{"compound": "cubic PtBiSb", "space_group": "No. 198", "system": "(211)-oriented surface", "method": "r2SCAN", "surface energy [J/m²]": 0.90}
{"compound": "triclinic Ca32ZrTi7N32", "space_group": "No. 1", "system": "(111)-oriented surface", "method": "r2SCAN", "remark": "may be polar", "surface energy [J/m²]": 1.26}
{"compound": "orthorhombic NbAu3", "space_group": "No. 59", "system": "(001)-oriented surface", "method": "r2SCAN", "surface energy [J/m²]": 1.37}
{"compound": "MgIn2O4", "space_group": "Imma", "system": "(100) surface", "method": "r2SCAN", "surface energy [J/m²]": 1.52}
{"compound": "orthorhombic V3GeC", "space_group": "No. 63", "system": "(130)-oriented surface", "method": "PBEsol", "surface energy [J/m²]": 2.00}
{"compound": "orthorhombic K2SrCdSb2", "space_group": "No. 26", "system": "(010)-oriented surface", "method": "r²SCAN+rVV10", "surface energy [J/m²]": 0.34}
{"compound": "cubic Ti6PtSb", "space_group": "No. 200", "system": "(210)-oriented surface", "method": "PBEsol", "surface energy [J/m²]": 2.10}
{"compound": "rhombohedral Sb2SiTe4", "space_group": "No. 160", "system": "(0001)-oriented surface", "method": "r²SCAN+rVV10", "surface energy [J/m²]": 0.16}
{"compound": "6H-perovskite Ba3MgRu2O9", "system": "(20-21)-oriented surface", "method": "r2SCAN", "remark": "may be polar", "surface energy [J/m²]": 1.23}
{"compound": "orthorhombic La3VO6", "space_group": "No. 36", "system": "(221)-oriented surface", "method": "r²SCAN+U+rVV10", "surface energy [J/m²]": 0.97}
{"compound": "rhombohedral Ir3Se8", "space_group": "No. 148", "system": "(10-10)-oriented surface", "method": "r²SCAN+rVV10", "surface energy [J/m²]": 1.00}
{"compound": "ZnGa3ON3", "space_group": "P1", "system": "(010) surface", "method": "r2SCAN", "surface energy [J/m²]": 1.43}
{"compound": "hexagonal TaMnGe", "space_group": "No. 189", "system": "(21-31)-oriented surface", "method": "r2SCAN", "surface energy [J/m²]": 2.13}
{"compound": "hexagonal Zr5Si3N", "space_group": "No. 193", "system": "(10-10)-oriented surface", "method": "r2SCAN", "surface energy [J/m²]": 2.03}
{"compound": "hexagonal GdNi2Al3", "space_group": "No. 191", "system": "(20-21)-oriented surface", "method": "r2SCAN", "surface energy [J/m²]": 1.70}
{"compound": "monoclinic CuCd2GaS4", "space_group": "No. 8", "system": "(001)-oriented surface", "method": "r2SCAN", "surface energy [J/m²]": 0.39}
{"compound": "orthorhombic Sc3GeSe2", "space_group": "No. 71", "system": "(103)-oriented surface", "method": "r2SCAN", "surface energy [J/m²]": 0.68}
{"compound": "LiMg2Ag2", "space_group": "Cmcm", "system": "(131) surface", "method": "r2SCAN", "surface energy [J/m²]": 0.89}
{"compound": "rhombohedral BaHgO2", "space_group": "No. 166", "system": "(11-20)-oriented surface", "method": "r2SCAN", "surface energy [J/m²]": 0.43}
{"compound": "triclinic BaHfSe3", "space_group": "No. 2", "system": "(001)-oriented surface", "method": "r²SCAN+rVV10", "surface energy [J/m²]": 0.36}
{"compound": "triclinic Hf7TaO16", "space_group": "No. 1", "system": "(10-1)-oriented surface", "method": "r2SCAN", "surface energy [J/m²]": 1.43}
{"compound": "orthorhombic K2SnBi", "space_group": "No. 57", "system": "(230)-oriented surface", "method": "r²SCAN+rVV10", "remark": "perhaps lowered by a distortion", "surface energy [J/m²]": 0.42}
{"compound": "rhombohedral ordered DySe0.5S0.5", "space_group": "No. 166", "system": "(10-17)-oriented surface", "method": "r2SCAN", "surface energy [J/m²]": 0.90}
{"compound": "orthorhombic SrTi2O5", "space_group": "No. 62", "system": "(001)-oriented surface", "method": "r2SCAN", "surface energy [J/m²]": 0.92}
{"compound": "cubic ordered Hg0.25Zn0.75Se", "space_group": "No. 215", "system": "(100)-oriented surface", "method": "r²SCAN+rVV10", "surface energy [J/m²]": 0.63}
{"compound": "monoclinic ordered Ta0.5Nb0.5O2", "space_group": "No. 12", "system": "(100)-oriented surface", "method": "r2SCAN", "surface energy [J/m²]": 1.24}
{"compound": "cubic Lu3TlC", "space_group": "No. 221", "system": "(100)-oriented surface", "method": "r2SCAN", "surface energy [J/m²]": 1.44}
{"compound": "trigonal Ra5Nb4O15", "space_group": "No. 164", "system": "(0001)-oriented surface", "method": "r2SCAN", "surface energy [J/m²]": 0.55}
{"compound": "BaZrTe3", "space_group": "Pnma", "system": "(101) surface", "method": "r²SCAN+rVV10", "remark": "may be polar", "surface energy [J/m²]": 0.64}
{"compound": "CaCu5-type YFe5", "space_group": "No. 191", "system": "(21-30)-oriented surface", "method": "r2SCAN", "surface energy [J/m²]": 2.02}
{"compound": "Ti4InN", "space_group": "C2/m", "system": "(31-2) surface", "method": "r2SCAN", "surface energy [J/m²]": 1.73}
{"compound": "hexagonal LaGa2", "space_group": "No. 191", "system": "(0001)-oriented surface", "method": "r2SCAN", "surface energy [J/m²]": 1.40}